Calculated properties

Within DFT-r2SCAN, KIn2Br3 (Immm) is found to have a theoretical bandgap of 2.33 eV.
Within SG4, luzonite-type In0.25Ga0.75P is found to have a lowest zone-center optical phonon frequency (negative if imaginary) of 75.99 cm^-1.